TiTaCu (space group P4/nmm), (100) surface, thickness t = 8.0 Å / DFT (PBEsol) / density of states within about 0.2 eV of the Fermi level: 0.956 states/eV per atom
RbSiH3 (space group P21/m), (100) surface, 13.8 Å film / DFT-LDA / computed smallest direct gap: 2.315 eV
Hf₄ZrRh (space group P4/mmm) / DFT (PBEsol) / bulk modulus: 126 GPa
WSi (space group P4/nmm), (001) surface, thickness t = 11.2 Å / HSE06 hybrid DFT (remark: doubtful: it includes the strain energy of another functional's geometry) / surface energy: 4.63 J/m2
fluorite-type PtSn₂ (space group Fm3̄m), Y_Pt center, site fraction 1/8 / HSE06 hybrid DFT / substitution energy: 2.48 eV
FePt₄Ni₃ (space group I4/mmm), (100) surface, thickness t = 3.8 Å / HSE06 hybrid DFT / computed band gap: 0.00 eV
Sr2Sb2Te, (101) film, about 12 Å thick (on the ordered crystal's own axes), with Nb for the outermost Sb / DFT-LDA / computed band gap: 0.00 eV
BaTeI (space group Immm) / HSE06 hybrid DFT / formation energy: -1.75 eV/atom